Computed values

[LDA] InGaMgO4 (R3m): volume = 11.5 Å³ per atom
[PBEsol] IrNi3Ge2Si2 (Pm), under biaxial strain of +2% in the (001) plane: lattice constant a = 5.408 Å, lattice constant b = 3.460 Å, lattice constant c = 5.705 Å, density = 8.863 g/cm³, mean distance to the nearest neighbour = 2.339 Å, shortest distance from Ge to its first shell of neighbours = 2.374 Å
[PBEsol] SrSe2 (I4/mcm) (remark: without LO-TO splitting): highest zone-center phonon = 259 cm⁻¹
[PET-OMAD-S (machine-learned potential)] Mg4ZnSb (R-3m): volume = 23.7 Å³ per atom
[RPBE] Ni2SeS (P-6m2), +5.4% shear deformation between [1-100] and [0001] (remark: doubtful: the average over energy may be far from the value at the Fermi level itself, and can even change the other way): density of states within about 0.2 eV of the Fermi level = 0.686 states/eV per atom
[PBE] Cd6S3Se2Te (P31m), [1-100] axis strained uniaxially by -3%: calculated smallest direct gap = 0.379 eV
[PBE] Li3Fe3NbO8 (R-3m): formation energy = -1.76 eV per atom
[r²SCAN] La2ScAlO6 (R-3), [1-100] axis strained uniaxially by +1%: hole mass (harmonic mean over directions) = 1.408 m_e
[PET-OMAD-S (machine-learned potential)] ZnGeN2 (R3m), +1.6% biaxial strain in the (0001) plane: lowest optical phonon at the zone centre (negative if imaginary) = 119.7 cm⁻¹
[PET-OMAD-S (machine-learned potential)] SiSn (Pmma): bulk modulus = 58 GPa
[PET-OMat-S (machine-learned potential)] B3 ZnO, under biaxial strain of -1.5% in the (111) plane: lowest optical phonon at the zone centre (negative if imaginary) = 373.2 cm⁻¹
[PBEsol] ScMn2AlC (P4/mmm), AFM, alternating (110) planes: magnetic moment = 0.00 μB per atom